{"formula": "an isolated pair of neutral H and Os atoms", "case": "lowest electronic state found, classical scattering by the repulsive part of the potential, H striking Os at rest, by laboratory energy", "xc": "scalar-relativistic r2SCAN", "remark": "not checked against measurements", "stopping cross section due to elastic nuclear collisions at 101 eV [eV Å²]": 1.24, "stopping cross section due to elastic nuclear collisions at 302 eV [eV Å²]": 1.86, "stopping cross section due to elastic nuclear collisions at 1005 eV [eV Å²]": 2.42, "stopping cross section due to elastic nuclear collisions at 3016 eV [eV Å²]": 2.68}
{"formula": "neutral Pt atom interacting with a neutral Au atom in vacuum", "case": "lowest electronic state found, classical scattering, repulsive part of the potential, Au projectile on a stationary Pt target, lab-frame energy", "xc": "scalar-relativistic r2SCAN", "remark": "not checked against measurements", "stopping cross section due to elastic nuclear collisions at 201 eV [eV Å²]": 579, "stopping cross section due to elastic nuclear collisions at 603 eV [eV Å²]": 1170, "stopping cross section due to elastic nuclear collisions at 2010 eV [eV Å²]": 2320, "stopping cross section due to elastic nuclear collisions at 6029 eV [eV Å²]": 4070}
{"formula": "neutral Te atom interacting with a neutral Ir atom in vacuum", "case": "lowest electronic state found, classical scattering, repulsive part of the potential, Te projectile on a stationary Ir target, lab-frame energy", "xc": "scalar-relativistic r2SCAN", "remark": "not checked against measurements", "stopping cross section due to elastic nuclear collisions at 166 eV [eV Å²]": 453, "stopping cross section due to elastic nuclear collisions at 499 eV [eV Å²]": 905, "stopping cross section due to elastic nuclear collisions at 1664 eV [eV Å²]": 1750, "stopping cross section due to elastic nuclear collisions at 4991 eV [eV Å²]": 2950}
{"formula": "neutral Co atom interacting with a neutral Tc atom in vacuum", "case": "lowest electronic state found, classical scattering, repulsive part of the potential, Co projectile on a stationary Tc target, lab-frame energy", "xc": "scalar-relativistic r2SCAN", "remark": "not checked against measurements", "stopping cross section due to elastic nuclear collisions at 160 eV [eV Å²]": 272, "stopping cross section due to elastic nuclear collisions at 481 eV [eV Å²]": 531, "stopping cross section due to elastic nuclear collisions at 1602 eV [eV Å²]": 1020, "stopping cross section due to elastic nuclear collisions at 4806 eV [eV Å²]": 1650}
{"formula": "neutral Zr atom interacting with a neutral Tl atom in vacuum", "case": "lowest electronic state found, classical scattering, repulsive part of the potential, Tl projectile on a stationary Zr target, lab-frame energy", "xc": "scalar-relativistic r2SCAN", "remark": "not checked against measurements", "stopping cross section due to elastic nuclear collisions at 324 eV [eV Å²]": 778, "stopping cross section due to elastic nuclear collisions at 972 eV [eV Å²]": 1480, "stopping cross section due to elastic nuclear collisions at 3240 eV [eV Å²]": 2840, "stopping cross section due to elastic nuclear collisions at 9721 eV [eV Å²]": 4700}
{"formula": "an isolated pair of neutral Al and Ga atoms", "case": "lowest electronic state found, classical scattering by the repulsive part of the potential, Ga striking Al at rest, by laboratory energy", "xc": "scalar-relativistic r2SCAN", "remark": "not checked against measurements", "stopping cross section due to elastic nuclear collisions at 358 eV [eV Å²]": 436, "stopping cross section due to elastic nuclear collisions at 1075 eV [eV Å²]": 769, "stopping cross section due to elastic nuclear collisions at 3584 eV [eV Å²]": 1270, "stopping cross section due to elastic nuclear collisions at 10752 eV [eV Å²]": 1760}
{"formula": "neutral F atom interacting with a neutral Rh atom in vacuum", "case": "lowest electronic state found, classical scattering, repulsive part of the potential, Rh projectile on a stationary F target, lab-frame energy", "xc": "scalar-relativistic r2SCAN", "remark": "not checked against measurements", "stopping cross section due to elastic nuclear collisions at 642 eV [eV Å²]": 468, "stopping cross section due to elastic nuclear collisions at 1925 eV [eV Å²]": 845, "stopping cross section due to elastic nuclear collisions at 6417 eV [eV Å²]": 1470, "stopping cross section due to elastic nuclear collisions at 19250 eV [eV Å²]": 2050}
{"formula": "neutral Co atom interacting with a neutral Pb atom in vacuum", "case": "lowest electronic state found, classical scattering, repulsive part of the potential, Co projectile on a stationary Pb target, lab-frame energy", "xc": "scalar-relativistic r2SCAN", "remark": "not checked against measurements", "stopping cross section due to elastic nuclear collisions at 128 eV [eV Å²]": 210, "stopping cross section due to elastic nuclear collisions at 385 eV [eV Å²]": 401, "stopping cross section due to elastic nuclear collisions at 1284 eV [eV Å²]": 743, "stopping cross section due to elastic nuclear collisions at 3853 eV [eV Å²]": 1240}
{"formula": "an isolated pair of neutral Ga and Sr atoms", "case": "lowest electronic state found, classical scattering by the repulsive part of the potential, Sr striking Ga at rest, by laboratory energy", "xc": "scalar-relativistic r2SCAN", "remark": "not checked against measurements", "stopping cross section due to elastic nuclear collisions at 226 eV [eV Å²]": 479, "stopping cross section due to elastic nuclear collisions at 677 eV [eV Å²]": 861, "stopping cross section due to elastic nuclear collisions at 2257 eV [eV Å²]": 1570, "stopping cross section due to elastic nuclear collisions at 6770 eV [eV Å²]": 2480}
{"formula": "neutral Cl atom interacting with a neutral Pb atom in vacuum", "case": "lowest electronic state found, classical scattering, repulsive part of the potential, Pb projectile on a stationary Cl target, lab-frame energy", "xc": "scalar-relativistic r2SCAN", "remark": "not checked against measurements", "stopping cross section due to elastic nuclear collisions at 684 eV [eV Å²]": 799, "stopping cross section due to elastic nuclear collisions at 2053 eV [eV Å²]": 1460, "stopping cross section due to elastic nuclear collisions at 6845 eV [eV Å²]": 2610, "stopping cross section due to elastic nuclear collisions at 20535 eV [eV Å²]": 3990}
{"formula": "neutral Ba atom interacting with a neutral Hg atom in vacuum", "case": "lowest electronic state found, classical scattering, repulsive part of the potential, Ba projectile on a stationary Hg target, lab-frame energy", "xc": "scalar-relativistic r2SCAN", "remark": "not checked against measurements", "stopping cross section due to elastic nuclear collisions at 168 eV [eV Å²]": 493, "stopping cross section due to elastic nuclear collisions at 505 eV [eV Å²]": 966, "stopping cross section due to elastic nuclear collisions at 1685 eV [eV Å²]": 1890, "stopping cross section due to elastic nuclear collisions at 5054 eV [eV Å²]": 3180}
{"formula": "an isolated pair of neutral Ru and Pb atoms", "case": "lowest electronic state found, classical scattering by the repulsive part of the potential, Pb striking Ru at rest, by laboratory energy", "xc": "scalar-relativistic r2SCAN", "remark": "not checked against measurements", "stopping cross section due to elastic nuclear collisions at 305 eV [eV Å²]": 766, "stopping cross section due to elastic nuclear collisions at 915 eV [eV Å²]": 1490, "stopping cross section due to elastic nuclear collisions at 3050 eV [eV Å²]": 2850, "stopping cross section due to elastic nuclear collisions at 9150 eV [eV Å²]": 4810}
{"formula": "an isolated pair of neutral S and Pd atoms", "case": "lowest electronic state found, classical scattering by the repulsive part of the potential, S striking Pd at rest, by laboratory energy", "xc": "scalar-relativistic r2SCAN", "remark": "not checked against measurements", "stopping cross section due to elastic nuclear collisions at 130 eV [eV Å²]": 169, "stopping cross section due to elastic nuclear collisions at 390 eV [eV Å²]": 323, "stopping cross section due to elastic nuclear collisions at 1301 eV [eV Å²]": 569, "stopping cross section due to elastic nuclear collisions at 3904 eV [eV Å²]": 828}
{"formula": "an isolated pair of neutral B and Zr atoms", "case": "lowest electronic state found, classical scattering by the repulsive part of the potential, Zr striking B at rest, by laboratory energy", "xc": "scalar-relativistic r2SCAN", "remark": "not checked against measurements", "stopping cross section due to elastic nuclear collisions at 944 eV [eV Å²]": 427, "stopping cross section due to elastic nuclear collisions at 2832 eV [eV Å²]": 721, "stopping cross section due to elastic nuclear collisions at 9439 eV [eV Å²]": 1080, "stopping cross section due to elastic nuclear collisions at 28317 eV [eV Å²]": 1350}
{"formula": "neutral Cl atom interacting with a neutral K atom in vacuum", "case": "lowest electronic state found, classical scattering, repulsive part of the potential, K projectile on a stationary Cl target, lab-frame energy", "xc": "scalar-relativistic r2SCAN", "remark": "not checked against measurements", "stopping cross section due to elastic nuclear collisions at 210 eV [eV Å²]": 370, "stopping cross section due to elastic nuclear collisions at 631 eV [eV Å²]": 633, "stopping cross section due to elastic nuclear collisions at 2103 eV [eV Å²]": 927, "stopping cross section due to elastic nuclear collisions at 6309 eV [eV Å²]": 1200}
{"formula": "an isolated pair of neutral Cu and Tc atoms", "case": "lowest electronic state found, classical scattering by the repulsive part of the potential, Cu striking Tc at rest, by laboratory energy", "xc": "scalar-relativistic r2SCAN", "remark": "not checked against measurements", "stopping cross section due to elastic nuclear collisions at 165 eV [eV Å²]": 306, "stopping cross section due to elastic nuclear collisions at 495 eV [eV Å²]": 582, "stopping cross section due to elastic nuclear collisions at 1649 eV [eV Å²]": 1090, "stopping cross section due to elastic nuclear collisions at 4947 eV [eV Å²]": 1790}
{"formula": "neutral Si atom interacting with a neutral Pt atom in vacuum", "case": "lowest electronic state found, classical scattering, repulsive part of the potential, Pt projectile on a stationary Si target, lab-frame energy", "xc": "scalar-relativistic r2SCAN", "remark": "not checked against measurements", "stopping cross section due to elastic nuclear collisions at 795 eV [eV Å²]": 682, "stopping cross section due to elastic nuclear collisions at 2384 eV [eV Å²]": 1300, "stopping cross section due to elastic nuclear collisions at 7946 eV [eV Å²]": 2290, "stopping cross section due to elastic nuclear collisions at 23839 eV [eV Å²]": 3480}
{"formula": "neutral Ag atom interacting with a neutral In atom in vacuum", "case": "lowest electronic state found, classical scattering, repulsive part of the potential, Ag projectile on a stationary In target, lab-frame energy", "xc": "scalar-relativistic r2SCAN", "remark": "not checked against measurements", "stopping cross section due to elastic nuclear collisions at 194 eV [eV Å²]": 522, "stopping cross section due to elastic nuclear collisions at 582 eV [eV Å²]": 1010, "stopping cross section due to elastic nuclear collisions at 1939 eV [eV Å²]": 1880, "stopping cross section due to elastic nuclear collisions at 5818 eV [eV Å²]": 3090}
{"formula": "neutral P atom interacting with a neutral Cu atom in vacuum", "case": "lowest electronic state found, classical scattering, repulsive part of the potential, Cu projectile on a stationary P target, lab-frame energy", "xc": "scalar-relativistic r2SCAN", "remark": "not checked against measurements", "stopping cross section due to elastic nuclear collisions at 305 eV [eV Å²]": 388, "stopping cross section due to elastic nuclear collisions at 915 eV [eV Å²]": 710, "stopping cross section due to elastic nuclear collisions at 3052 eV [eV Å²]": 1220, "stopping cross section due to elastic nuclear collisions at 9155 eV [eV Å²]": 1720}
{"formula": "neutral O atom interacting with a neutral Mn atom in vacuum", "case": "lowest electronic state found, classical scattering, repulsive part of the potential, Mn projectile on a stationary O target, lab-frame energy", "xc": "scalar-relativistic r2SCAN", "remark": "not checked against measurements", "stopping cross section due to elastic nuclear collisions at 443 eV [eV Å²]": 301, "stopping cross section due to elastic nuclear collisions at 1330 eV [eV Å²]": 537, "stopping cross section due to elastic nuclear collisions at 4434 eV [eV Å²]": 902, "stopping cross section due to elastic nuclear collisions at 13302 eV [eV Å²]": 1150}
{"formula": "neutral Ca atom interacting with a neutral Ba atom in vacuum", "case": "lowest electronic state found, classical scattering, repulsive part of the potential, Ca projectile on a stationary Ba target, lab-frame energy", "xc": "scalar-relativistic r2SCAN", "remark": "not checked against measurements; the basis may hold a barely bound electron too tightly", "stopping cross section due to elastic nuclear collisions at 1292 eV [eV Å²]": 667, "stopping cross section due to elastic nuclear collisions at 3876 eV [eV Å²]": 1000}
{"formula": "neutral Mo atom interacting with a neutral Cd atom in vacuum", "case": "lowest electronic state found, classical scattering, repulsive part of the potential, Cd projectile on a stationary Mo target, lab-frame energy", "xc": "scalar-relativistic r2SCAN", "remark": "not checked against measurements", "stopping cross section due to elastic nuclear collisions at 217 eV [eV Å²]": 554, "stopping cross section due to elastic nuclear collisions at 651 eV [eV Å²]": 1040, "stopping cross section due to elastic nuclear collisions at 2172 eV [eV Å²]": 1970, "stopping cross section due to elastic nuclear collisions at 6515 eV [eV Å²]": 3220}
{"formula": "neutral I atom interacting with a neutral Ta atom in vacuum", "case": "lowest electronic state found, classical scattering, repulsive part of the potential, I projectile on a stationary Ta target, lab-frame energy", "xc": "scalar-relativistic r2SCAN", "remark": "not checked against measurements", "stopping cross section due to elastic nuclear collisions at 170 eV [eV Å²]": 483, "stopping cross section due to elastic nuclear collisions at 510 eV [eV Å²]": 923, "stopping cross section due to elastic nuclear collisions at 1701 eV [eV Å²]": 1740, "stopping cross section due to elastic nuclear collisions at 5104 eV [eV Å²]": 2930}
{"formula": "neutral He atom interacting with a neutral Ta atom in vacuum", "case": "lowest electronic state found, classical scattering, repulsive part of the potential, Ta projectile on a stationary He target, lab-frame energy", "xc": "scalar-relativistic r2SCAN", "remark": "not checked against measurements", "stopping cross section due to elastic nuclear collisions at 4621 eV [eV Å²]": 338, "stopping cross section due to elastic nuclear collisions at 13862 eV [eV Å²]": 526, "stopping cross section due to elastic nuclear collisions at 46208 eV [eV Å²]": 753, "stopping cross section due to elastic nuclear collisions at 138623 eV [eV Å²]": 910}
{"formula": "system of two uncharged In atoms in free space", "case": "lowest electronic state found, classical scattering by the repulsive part of the potential, In striking In at rest, by laboratory energy", "xc": "scalar-relativistic r2SCAN", "remark": "not checked against measurements", "stopping cross section due to elastic nuclear collisions at 200 eV [eV Å²]": 544, "stopping cross section due to elastic nuclear collisions at 600 eV [eV Å²]": 1070, "stopping cross section due to elastic nuclear collisions at 2000 eV [eV Å²]": 1990, "stopping cross section due to elastic nuclear collisions at 6000 eV [eV Å²]": 3260}
{"formula": "neutral Cl atom interacting with a neutral Xe atom in vacuum", "case": "lowest electronic state found, classical scattering, repulsive part of the potential, Xe projectile on a stationary Cl target, lab-frame energy", "xc": "scalar-relativistic r2SCAN", "remark": "not checked against measurements", "stopping cross section due to elastic nuclear collisions at 470 eV [eV Å²]": 772, "stopping cross section due to elastic nuclear collisions at 1411 eV [eV Å²]": 1360, "stopping cross section due to elastic nuclear collisions at 4704 eV [eV Å²]": 2220, "stopping cross section due to elastic nuclear collisions at 14111 eV [eV Å²]": 3200}
{"formula": "neutral Sc atom interacting with a neutral Os atom in vacuum", "case": "lowest electronic state found, classical scattering, repulsive part of the potential, Sc projectile on a stationary Os target, lab-frame energy", "xc": "scalar-relativistic r2SCAN", "remark": "not checked against measurements", "stopping cross section due to elastic nuclear collisions at 124 eV [eV Å²]": 151, "stopping cross section due to elastic nuclear collisions at 371 eV [eV Å²]": 299, "stopping cross section due to elastic nuclear collisions at 1236 eV [eV Å²]": 573, "stopping cross section due to elastic nuclear collisions at 3709 eV [eV Å²]": 916}
{"formula": "an isolated pair of neutral Sc and Se atoms", "case": "lowest electronic state found, classical scattering by the repulsive part of the potential, Sc striking Se at rest, by laboratory energy", "xc": "scalar-relativistic r2SCAN", "remark": "not checked against measurements", "stopping cross section due to elastic nuclear collisions at 157 eV [eV Å²]": 287, "stopping cross section due to elastic nuclear collisions at 471 eV [eV Å²]": 516, "stopping cross section due to elastic nuclear collisions at 1569 eV [eV Å²]": 845, "stopping cross section due to elastic nuclear collisions at 4708 eV [eV Å²]": 1260}
{"formula": "neutral Pt atom interacting with a neutral Pb atom in vacuum", "case": "lowest electronic state found, classical scattering, repulsive part of the potential, Pt projectile on a stationary Pb target, lab-frame energy", "xc": "scalar-relativistic r2SCAN", "remark": "not checked against measurements", "stopping cross section due to elastic nuclear collisions at 194 eV [eV Å²]": 592, "stopping cross section due to elastic nuclear collisions at 582 eV [eV Å²]": 1190, "stopping cross section due to elastic nuclear collisions at 1942 eV [eV Å²]": 2340, "stopping cross section due to elastic nuclear collisions at 5825 eV [eV Å²]": 4050}
{"formula": "neutral Ar atom interacting with a neutral Rh atom in vacuum", "case": "lowest electronic state found, classical scattering, repulsive part of the potential, Ar projectile on a stationary Rh target, lab-frame energy", "xc": "scalar-relativistic r2SCAN", "remark": "not checked against measurements", "stopping cross section due to elastic nuclear collisions at 139 eV [eV Å²]": 215, "stopping cross section due to elastic nuclear collisions at 416 eV [eV Å²]": 400, "stopping cross section due to elastic nuclear collisions at 1388 eV [eV Å²]": 719, "stopping cross section due to elastic nuclear collisions at 4165 eV [eV Å²]": 1050}
{"formula": "neutral Ni atom interacting with a neutral Sn atom in vacuum", "case": "lowest electronic state found, classical scattering, repulsive part of the potential, Ni projectile on a stationary Sn target, lab-frame energy", "xc": "scalar-relativistic r2SCAN", "remark": "not checked against measurements", "stopping cross section due to elastic nuclear collisions at 149 eV [eV Å²]": 286, "stopping cross section due to elastic nuclear collisions at 448 eV [eV Å²]": 549, "stopping cross section due to elastic nuclear collisions at 1494 eV [eV Å²]": 988, "stopping cross section due to elastic nuclear collisions at 4483 eV [eV Å²]": 1590}
{"formula": "neutral Nb atom interacting with a neutral Cd atom in vacuum", "case": "lowest electronic state found, classical scattering, repulsive part of the potential, Cd projectile on a stationary Nb target, lab-frame energy", "xc": "scalar-relativistic r2SCAN", "remark": "not checked against measurements", "stopping cross section due to elastic nuclear collisions at 221 eV [eV Å²]": 556, "stopping cross section due to elastic nuclear collisions at 663 eV [eV Å²]": 1050, "stopping cross section due to elastic nuclear collisions at 2210 eV [eV Å²]": 2000, "stopping cross section due to elastic nuclear collisions at 6630 eV [eV Å²]": 3230}